DFT results

We ran r2SCAN on Cl at the Σ11 (332)[1-10] symmetric tilt grain boundary in bcc Mo (one solute atom per 0.93 nm²) (remark: this method missed its lab check) and found that its min E_seg vs. substitutional solute in bulk Mo (E_seg < 0: segregation favored) is -1.83 eV.